{"compound": "Hf2Mn3Fe", "system": "(10-10) film, about 12 Å thick (on the ordered crystal's own axes), with Ti for the outermost Mn", "method": "BLYP", "density of states within about 0.2 eV of the Fermi energy [states/eV per atom]": 1.156, "spin polarization near EF [%]": 10.36, "maximum site-projected spin moment [μ_B]": 1.586}
{"compound": "Ba8Ca", "space_group": "I4/mmm, tetragonal", "system": "(100) facet, 12.8 Å film", "method": "DFT-PBEsol", "remark": "doubtful: the cells may differ in a second way, such as a distortion that only some of them made, so their differences needn't come from the stated change", "density of states within about 0.2 eV of the Fermi energy [states/eV per atom]": 1.951}